Calculated properties

Mg atom occupying an Ta site in amorphous Ta39Al14N47, avg. over sites by PBEsol on r2SCAN geometries (remark: not checked against measurements; a learned potential made the glass; sites were chosen for an easy hop of the host's atom) -> binding energy with an adjacent tantalum vacancy, positive when binding is favorable -0.20 eV
Bi atom occupying an Ta site in amorphous Ru37Ta37N26, avg. over sites by PBEsol on r2SCAN geometries (remark: not checked against measurements; a learned potential made the glass; some hops differ from the host atom's; only 2 sites gave a value; sites were chosen for an easy hop of the host's atom) -> binding energy with an adjacent tantalum vacancy, positive when binding is favorable 0.41 eV, Q − Q_self for the vacancy hop, with Ta as the self-diffusing atom (barrier difference less binding) -1.07 eV
Pd atom occupying an Ta site in amorphous TaB2, avg. over sites by r2SCAN (remark: not checked against measurements; a learned potential made the glass; only 2 sites gave a value; sites were chosen for an easy hop of the host's atom) -> binding energy with an adjacent tantalum vacancy, positive when binding is favorable 0.10 eV, Q − Q_self for the vacancy hop, with Ta as the self-diffusing atom (barrier difference less binding) -1.88 eV
B atom occupying an Ta site in amorphous Ta75Si25, avg. over sites by RPBE on r2SCAN geometries (remark: not checked against measurements; a learned potential made the glass; some hops differ from the host atom's; sites were chosen for an easy hop of the host's atom) -> binding energy with an adjacent tantalum vacancy, positive when binding is favorable -0.02 eV, Q − Q_self for the vacancy hop, with Ta as the self-diffusing atom (barrier difference less binding) 0.56 eV